HSE predicts that Pd3InC [Pm-3m, #221] has an electronic DOS in a window of about ±0.2 eV centered on the Fermi energy of 0.280 states/eV per atom.

r²SCAN gives CaCu2C2 [Fddd, #70] an electronic DOS in a window of about ±0.2 eV centered on the Fermi energy of 0.489 states/eV per atom.

r²SCAN gives PbSn [R-3m] (-3% uniaxial strain along [1-100], other dimensions held) an electronic DOS in a window of about ±0.2 eV centered on the Fermi energy of 0.152 states/eV per atom, a strain energy Es of 6.341 meV per atom and a stress along the uniaxial loading direction (positive for tension) of -1.801 GPa.

r2SCAN+SOC predicts that Ti2ZnGa3 [R-3m, #166] has an electronic DOS in a window of about ±0.2 eV centered on the Fermi energy of 0.563 states/eV per atom.

r2SCAN+rVV10 gives Ti3Pt4 [I4/mmm, #139] an electronic DOS in a window of about ±0.2 eV centered on the Fermi energy of 0.680 states/eV per atom.

GGA-PBEsol gives SrCuGa2Sn [Imm2, #44] (on the lattice of SrAuGa2Sn) an electronic DOS in a window of about ±0.2 eV centered on the Fermi energy of 0.358 states/eV per atom, a Drude plasma energy ħω_p averaged over directions of 5.196 eV and an orientation-averaged ρλ product of 14.96 10⁻¹⁶ Ω m².

GGA-PBEsol predicts that AlB4P5 [R3m, #160] has an electronic DOS in a window of about ±0.2 eV centered on the Fermi energy of 0.125 states/eV per atom.

HSE gives YTiPt [P4/nmm, #129] an electronic DOS in a window of about ±0.2 eV centered on the Fermi energy of 0.850 states/eV per atom, a Voigt–Reuss–Hill shear modulus of 35.80 GPa, a polycrystalline Young's modulus (Hill) of 97.14 GPa, an elastic modulus C11 of 167.8 GPa, an elastic modulus C12 of 83.29 GPa and an elastic modulus C13 of 85.02 GPa.

LDA gives ε-FeSi-type NiSi (+1.2% uniaxial strain along [111]) an electronic DOS in a window of about ±0.2 eV centered on the Fermi energy of 0.333 states/eV per atom, a strain energy Es of 1.078 meV per atom and a stress along the uniaxial loading direction (positive for tension) of 2.436 GPa.

r²SCAN gives LiAgAl2 [P4/mmm, #123] (on the lattice of PdAgAl2) an electronic DOS in a window of about ±0.2 eV centered on the Fermi energy of 0.267 states/eV per atom, an average vF of 9.418 10⁵ m/s, a Drude plasma energy ħω_p averaged over directions of 6.892 eV, a Drude ħω_p (ab-plane component) of 6.619 eV, a ħω_p,c of 7.409 eV and an orientation-averaged ρλ product of 10.92 10⁻¹⁶ Ω m².

GGA-PBEsol gives BaCaCu4Si4 [Cmmm, #65] an electronic DOS in a window of about ±0.2 eV centered on the Fermi energy of 0.379 states/eV per atom, a Voigt–Reuss–Hill shear modulus of 50.47 GPa, a polycrystalline Young's modulus (Hill) of 128.3 GPa, a VRH Poisson's ratio of 0.271, a vL (polycrystal) of 5.499 km/s and a vt (polycrystal) of 3.084 km/s.

optB88-vdW predicts that Mg6CuZn [I4/mmm] has an electronic DOS in a window of about ±0.2 eV centered on the Fermi energy of 0.357 states/eV per atom.

HSE gives TaMo3Ni2 [Fmm2, #42] an electronic DOS in a window of about ±0.2 eV centered on the Fermi energy of 0.593 states/eV per atom, a Voigt–Reuss–Hill shear modulus of 122.4 GPa, a polycrystalline Young's modulus (Hill) of 317.0 GPa, a VRH Poisson's ratio of 0.295, a vL (polycrystal) of 6.062 km/s and a vt (polycrystal) of 3.269 km/s.

vdW-DF-cx predicts that TiPdAu [I4mm, #107] has an electronic DOS in a window of about ±0.2 eV centered on the Fermi energy of 0.512 states/eV per atom and an average vF of 3.713 10⁵ m/s.

r2SCAN+D3(BJ) predicts that ZrTiSe2Te2 [P2/m] has an electronic DOS in a window of about ±0.2 eV centered on the Fermi energy of 0.216 states/eV per atom.

LDA+SOC predicts that hcp Cu [P63/mmc] has an electronic DOS in a window of about ±0.2 eV centered on the Fermi energy of 0.326 states/eV per atom and an average vF of 9.934 10⁵ m/s.